First-principles data

crystal; space group; method; remark; enthalpy of mixing ΔH_mix from the Fd-3m end members CdCr2S4 and CdAl2S4 [meV per atom]
Cd2AlCr3S8; R-3m; WC; doubtful: it includes the strain energy of another functional's geometry; -1.604